Simulation summary

compound; symmetry; system; method; r2SCAN energy change on adsorption of H₂ without dissociation [eV]
Nd6Mg3O2N2Se6F2; P-1; (1-22) surface; r²SCAN; -0.15
SrCu₉Al₄; #140; (001) surface plane; r²SCAN; -0.08
Nb₅Se₄; #87; (110) surface plane; r²SCAN; -0.27
AlTaMoO₆; #14; (010) surface plane; r²SCAN; -0.14
Sm3Pd3Ga8; Immm; (001) surface; r²SCAN; -0.17
Pd₂Ta₅Mo₂N₆; #194; (0001) surface plane; r²SCAN; -0.27
LiNiCuZnSb2; R3m; (0001) surface; r²SCAN; -0.06
wurtzite-derived Mg₂PN₃; -; (100) surface plane; r²SCAN; -0.13
half-Heusler TiIrAs; -; (110) surface plane; r²SCAN; -0.36
Na₂MgGeO₄; #20; (110) surface plane; r²SCAN; -0.10
BaIr₃O₆; #12; (001) surface plane; r²SCAN; -0.17
Cu₂HgSiSe₃S; #8; (010) surface plane; r²SCAN; -0.05